formula & space group & system & theory & remark & result \\
\hline
MoO6Sr3 & C2/m, no. 12 & - & HSE06 & - & calculated band gap 3.66 eV \\
Hg2PbS6Zn3 & P1, no. 1 & fixed Zn3CdHg2S6 cell & PBEsol & - & Hill shear modulus 11.42 GPa; Hill Young's modulus E_H 32.65 GPa; Voigt-Reuss-Hill Poisson ratio ν_VRH 0.429; polycrystalline longitudinal elastic wave velocity v_l 3.821 km/s; v_t (polycrystal) 1.347 km/s \\
ordered Mg0.75Cd0.25F2 & Cmmm, no. 65 & (100)-plane biaxial strain: +3%, cell clamped out of plane & r2SCAN & - & calculated E_g^dir 5.819 eV \\
MgO6PV & Cm, no. 8 & - & r2SCAN & doubtful & hole effective mass m_h* harmonically averaged over directions 5.973 mₑ \\
Co3Hf2Ni4 & C2/m, no. 12 & - & optPBE-vdW & - & DOS within ~0.2 eV of E_F 0.896 states/eV per atom; electron spin polarization in an energy window around E_F -18.50 %; maximum site-projected spin moment 0.854 μB \\
Ag4Cu5Ti & P3m1, no. 156 & fixed CoAg4Cu5 cell & LDA & - & calculated band gap 0.00 eV \\
LiBa2RuO6 & I4/mmm & on the lattice of LiSr2RuO6 & r2SCAN & - & DOS within ~0.2 eV of E_F 0.507 states/eV per atom; Hill shear modulus 69.16 GPa; Hill Young's modulus E_H 179.6 GPa; Voigt-Reuss-Hill Poisson ratio ν_VRH 0.298; polycrystalline longitudinal elastic wave velocity v_l 6.000 km/s; v_t (polycrystal) 3.218 km/s \\
Cl8Cs2Hg2Pd & C2/m, no. 12 & fixed Tl2PdHg2Cl8 cell & DD-r2SCANH & - & calculated band gap 4.46 eV \\